First-principles data

Within PET-OMAD-S (machine-learned potential), Hf5NbRu4 in No. 123 is found to have a Hill shear modulus of 81.25 GPa, a VRH-averaged elastic modulus E of 210.5 GPa, a second-order elastic constant C11 of 318.8 GPa, a second-order elastic constant C12 of 111.6 GPa, a second-order elastic constant C13 of 99.96 GPa and a second-order elastic constant C33 of 285.0 GPa.
Within HSE06 hybrid DFT, La2RhAl4Ge2 in I4/mmm is found to have a calculated band gap of 0.00 eV.
A free-standing 2D crystal of CdCl2-type CoCl2 (3 layers) was studied in r²SCAN+SOC, where its net spin moment equals 1.00 μB per atom.
MgSc2VO6 in No. 1 was studied in HSE06 hybrid DFT, where its lattice parameter a equals 5.145 angstrom, its b equals 5.188 angstrom and its c equals 5.488 angstrom.
Sc3RhCo2 in P4/mmm was studied in vdW-DF (remark: doubtful: it includes the strain energy of another functional's geometry), where its ΔHf equals -0.64 eV/atom.
Within DFT (PBEsol), a slab model of the (110) surface of YAuCuIn (about 10 Å thick) is found to have a work function of 3.80 eV.
Within r²SCAN+rVV10, Sn substituting for Hf in HfTe5 in Cmcm (1 in 6) is found to have a lattice parameter a of 4.022 angstrom, a b of 14.95 angstrom, a c of 13.73 angstrom, an average distance from the impurity site to the 8 nearest atoms of 3.204 angstrom and a volumetric strain based on volume per atom of 2.568 %.
Ta7NbN4 in P3m1 was studied in vdW-DF3-opt1, where its average DOS within approximately ±0.4 eV of the Fermi level equals 0.427 states/eV per atom.
The (010) surface of RbAu2PSe4 in I222 (4.0 Å film) was studied in HISS, where its calculated Eg^dir equals 3.431 eV.
The (100) surface plane of YBO2Se in No. 36 (11.2 Å film) was studied in HSE06 hybrid DFT, where its CBM depth below vacuum equals 1.99 eV.
Within HSE06+D3, a free-standing 2D crystal of HfSn2S6 in No. 162 (3 layers) is found to have a cleaving energy of 0.22 J/m².
Within MACE-MPA-0 (machine-learned potential), MoPt2Se5Te in Cm (remark: doubtful: it includes the strain energy of another functional's geometry) is found to have a ΔHf of -0.32 eV/atom.
The (101) surface plane of Mg2Au3Bi in No. 123 (6.3 Å film) was studied in HSE06 hybrid DFT (remark: doubtful), where its average DOS within approximately ±0.2 eV of the Fermi level equals 0.336 states/eV per atom.
Within HSE06 hybrid DFT, the (11-20) surface plane of O3-NaCoO2 (8.7 Å film) is found to have a net spin moment of 0.33 μB per atom.
Within DFT-LDA, a neutral Cl interstitial in SnClBr in No. 62 (24-atom cell, from the pure elements) is found to have an E_form of 0.71 eV.
A neutral vacant Se site (site 3 of 4) in Hf3PtSe8 in No. 12 (36-atom cell) was studied in HSE06+D3(BJ) (remark: doubtful), where its net spin magnetic moment per cell equals 0.000 μ_B.